Calculated properties

BEEF-vdW run on MgHgZnCdS4 [No. 8] finished: formation energy per atom = -0.78 eV per atom
HSE06 run on In3Al4As4Sb3 [No. 160] (remark: doubtful: it includes the strain energy of another functional's geometry) finished: formation energy per atom = -0.36 eV per atom
optB88-vdW run on Mn2Co4AlGe [R-3m] (remark: doubtful: it includes the strain energy of another functional's geometry) finished: formation energy per atom = -0.30 eV per atom
HSE06 run on BaSrHg2P2 [No. 164] (remark: doubtful: it includes the strain energy of another functional's geometry) finished: formation energy per atom = -0.57 eV per atom